Simulation summary

## rhombohedral IGZO (InGaZnO4) (space group R3m, rhombohedral), tin-on-zinc substitution, 1-in-4 replacement
HLE16 results
calculated widest gap near the Fermi level: 1.772 eV
calculated gap between filled and empty levels: 0.963 eV
experiment: undoped InGaZnO4 (R-3m): band gap = 3.5 eV (single crystal)